Formula  System  Functional  Remark  Result
methylated amorphous SiO2 (a model of SiOCH), with 2.8 Si-CH3 and 1.4 OH per nm²  full inhibitor layer of acetic acid (bound by AcOH + OH* → C2H3O2* + H2O), 1.45 nm² cell, 0.7 molecules per nm²  r2SCAN+rVV10  another form might fill its gaps; one patch of a glass that a learned potential made; the slab may have a lower form  highest occupied level of the slab relative to vacuum -6.81 eV; slab CBM vs. vacuum -1.02 eV
H-terminated Si(111) (one H per surface Si atom)  reaction Si-H* + Si2Cl6 → Si-Si(SiCl3)Cl2* + HCl (ligand exchange on a hydrogen-ended surface; SiCl3 = trichlorosilyl), in-plane supercell area of 1.15 nm²  r2SCAN+rVV10  its k-points omit Γ, so the gap may be too wide  ε_HOMO of the starting slab relative to the vacuum level -5.05 eV; E_LUMO of the slab vs. vacuum (before the step) -3.62 eV; position of the slab's highest filled level on the vacuum scale following the reaction and release of any volatile product -5.47 eV